Calculated properties

According to HSE06 on r2SCAN geometries, an O atom (bonded to 1 Ga and 2 Zn; 3.03 Å from the defect) at interstitial H (charge -1; as H on metal; nearest metals Zn at 1.6 Å, Zn at 1.8 Å, Ga at 3.1 Å, Ga at 3.2 Å and Zn at 3.3 Å) in a-Ga-Zn-O (cation ratio Ga:Zn = 1:1) (remark: such values missed their lab check; a learned potential made the glass; usually not the lowest form at this charge) has a C_Q(¹⁷O) of 5.59 MHz.